Simulation summary

Crystal; Space group; Functional; Result
Rb2CaHfO4; P2/c, no. 13; an estimate of Ce³⁺'s light (r2SCAN+U ΔSCF and a learned potential's force constants); "estimated Ce³⁺ Stokes shift 0.33 eV; estimated bandwidth of each component of the Ce³⁺ emission doublet at 300 K 243 meV"
La5Cu3GaSi4BrF; R3m; r2SCAN+rVV10, for its lowest face; "specific surface energy 0.35 J/m²; Φ 3.11 eV"
NbMo2O3; P4/mmm; DFT (PBEsol); "shear modulus G 119 GPa; elastic modulus (E) 314 GPa"
(011)-oriented Ta3AlC surface; Cmcm, no. 63; r2SCAN meta-GGA; surface energy γ 2.77 J/m²